Crystal, Space group, Method, Result
Sn7Ge6Si3, "Pm, no. 6", DFT-r2SCAN, cell length a 5.954 Å; cell parameter along the b axis 4.236 Å; c-axis lattice parameter 17.28 Å; theoretical density 5.148 g cm⁻³; mean distance to the closest neighbouring atom 2.548 Å; lattice angle β of the conventional cell 90.04 °
Al3GaSbAs3, "R3m, no. 160", DFT-r2SCAN, cell length a 4.096 Å; c-axis lattice parameter 40.17 Å; theoretical density 4.242 g cm⁻³; mean distance to the closest neighbouring atom 2.479 Å; shortest As–X distance (X in the first shell) 2.452 Å; longest As bond length in the first coordination shell 2.492 Å
AgBa2O3, "Immm, no. 71", DFT-r2SCAN, cell length a 3.748 Å; cell parameter along the b axis 4.305 Å; c-axis lattice parameter 13.52 Å; theoretical density 6.555 g cm⁻³; mean distance to the closest neighbouring atom 2.303 Å
Sn4GeS4Se6, "P3m1, no. 156", r2SCAN+D3(BJ), cell length a 3.715 Å; c-axis lattice parameter 30.45 Å; theoretical density 5.245 g cm⁻³; mean distance to the closest neighbouring atom 2.615 Å